| crystal | symmetry | case | measured | method | formation energy from the elements [eV per atom] |
|---|---|---|---|---|---|
| Ag3V2F14 | C2/m, No. 12 | - | - | r²SCAN+U | -2.23 |
| Si4HBr | P3m1, No. 156 | - | - | optB86b-vdW | -0.12 |
| KVBr3 | P63/m | - | - | r2SCAN meta-GGA | -1.58 |
| RaHfO3 | Pm-3m, No. 221 | - | - | r2SCAN meta-GGA | -3.57 |
| YGe3 | Cmcm, No. 63 | - | - | r2SCAN meta-GGA | -0.47 |
| Li10Ge5IrO18 | C2, No. 5 | - | - | r2SCAN meta-GGA | -1.91 |
| BaCdAu2(CN)6 | P1, No. 1 | - | - | r2SCAN meta-GGA | 0.04 |
| bismuth trioxide | Pna2_1, No. 33 | - | Bi2O3 (P21/c): formation enthalpy = -577 kJ/mol (298 K) | r2SCAN meta-GGA | -1.23 |
| Ca2Zr3O8 | R-3m, No. 166 | - | - | r2SCAN meta-GGA | -3.56 |
| ScIr3 | P4/mmm | - | - | r2SCAN meta-GGA | -0.64 |
| Rb2AgNbS4 | I-4, No. 82 | - | - | r2SCAN meta-GGA | -1.14 |
| FrKAu2Cl6 | I-4m2, No. 119 | - | - | HSEsol | -1.08 |
| nickel ditelluride | R-3m, No. 166 | - | NiTe2 (P-3m1): formation enthalpy = -21 kcal/mol, or -0.304 eV/atom (298 K) | r2SCAN meta-GGA | -0.21 |
| CaB2C2 | P4/mbm, No. 127 | - | - | r2SCAN meta-GGA | -0.41 |
| TbRhIn5 | P4/mmm, No. 123 | - | - | GGA-PBE | -0.43 |
| Tl4GeTe3 | I4/mcm, No. 140 | spin-restricted | - | r2SCAN meta-GGA | -0.22 |
| iron orthoniobate | I-4m2, No. 119 | - | - | r²SCAN+rVV10 | -2.39 |
| MnAg11O2 | P2/m | - | - | r2SCAN meta-GGA | -0.41 |
| KMnBr3 | Pnma, No. 62 | - | - | r²SCAN+rVV10 | -1.55 |
| La3In4Ge | I4/mcm, No. 140 | - | - | GGA-PBE | -0.61 |
| SrB2O3F2 | P31m, No. 157 | - | - | r2SCAN meta-GGA | -3.19 |
| NaAgOs2O6 | C2/c, No. 15 | - | - | r2SCAN meta-GGA | -1.09 |
| Pb(OH)4 | Pc, No. 7 | - | - | r²SCAN+rVV10 | -1.00 |
| Na4TeO5 | I4, No. 79 | - | - | r²SCAN+rVV10 | -1.70 |